DFT results

HSE06 run on calcium disulphide (Immm) finished: calculated E_gap = 1.28 eV
sX-LDA run on Ba2NBr (R-3m) finished: calculated E_gap = 1.53 eV
r2SCAN run on ZrV2C (P6_3/mmc) finished: calculated E_gap = 0.00 eV
HSEsol run on NbHfAl (Imma) finished: calculated E_gap = 0.00 eV
HSE06 run on BiSO (I4/mmm) finished: calculated E_gap = 1.05 eV
RS-DDH run on Cu2SnCl6 (R3), +3% biaxial strain in the (0001) plane, other dimensions held finished: calculated E_gap = 2.54 eV
r2SCAN run on CdSe (P42/mnm), +1.2% shear strain between [110] and [001] finished: calculated E_gap = 1.20 eV; vs expt.: unstrained CdSe (P63mc): band gap 1.74 eV (300 K)
HSE06 run on Cs2ThBr5I (I4mm), +1.6% uniaxial strain along [100] finished: calculated E_gap = 4.84 eV
HSE06 run on cubic germanium(II) telluride (Fm-3m) finished: calculated E_gap = 0.72 eV; vs expt.: GeTe (amorphous): optical gap 0.7 eV (amorphous)
PBEsol run on PGaSO6 (P312) finished: calculated E_gap = 0.85 eV
rVV10 run on Hf2ZrSeTe5 (P3m1), at 8 GPa finished: calculated E_gap = 0.00 eV
PBEsol run on Ti3AgN (P6_3/mmc) finished: calculated E_gap = 0.00 eV
mBEEF run on InBiS2 (R-3m) finished: calculated E_gap = 0.16 eV
HSE06 run on GaAlSb2 (R3m), +1.2% biaxial strain in the (0001) plane finished: calculated E_gap = 0.70 eV
evGW0@r²SCAN run on strontium pyrotantalate (Cmcm), +1.12% shear strain between [100] and [001] finished: calculated E_gap = 5.03 eV; vs expt.: unstrained Sr2Ta2O7 (Cmcm): band gap 4.55 eV (powder)
PBEsol run on AgCu3Ga2 (P3m1), on the lattice of AgCu3Al2 finished: calculated E_gap = 0.00 eV
HSEsol run on MgCdZnO3 (P-3m1), -2% uniaxial strain along [0001] finished: calculated E_gap = 2.65 eV
WC run on WVGeSi3 (Amm2) finished: calculated E_gap = 0.00 eV
r²SCAN+rVV10+SOC run on ZnIn3PTe4 (P1) finished: calculated E_gap = 1.01 eV
HSE06 run on Ca2Mn2Ge2C (C2/m) finished: calculated E_gap = 0.00 eV
HSE06 run on ordered CeZnAl2Si0.5Ge0.5 (Amm2) finished: calculated E_gap = 0.00 eV
HSE06 run on KSrRhF6 (P312), +1.5% biaxial strain in the (11-20) plane, other dimensions held finished: calculated E_gap = 4.48 eV
HSE06 run on ScPtP (F-43m) finished: calculated E_gap = 0.70 eV
optB88-vdW run on YLu2F3Br6 (C2/m), +1% uniaxial strain along [001], other dimensions held finished: calculated E_gap = 3.36 eV